First-principles data

Compound	Space group	Functional	Result
Ba2Si5Se12	P1, #1	r²SCAN+rVV10	energy of formation -0.90 eV/atom
CaAu2InAl	P4/nmm	r2SCAN meta-GGA	density 8.70 g/cm³; cohesive energy 3.58 eV/atom; states at Fermi level 0.43 per eV per atom
gadolinium oxyhydroxide	P-421m, #113	r2SCAN meta-GGA	volume 11.0 Å³/atom
Ba2LaGaS5	Ima2, #46	r²SCAN+rVV10	energy of formation -2.10 eV/atom